## Cr2MnAuN in Pmm2
r2SCAN with spin–orbit coupling results
anisotropy constant K: 1.09 MJ/m³
magnetocrystalline anisotropy energy: 0.15 meV per magnetic atom

## ZnVO3F in P21/m, no. 11
r2SCAN results
average net Bader charge per Zn atom: 1.47 e
average net Bader charge per V atom: 2.35 e
average net Bader charge per O atom: -1.02 e
average net Bader charge per F atom: -0.76 e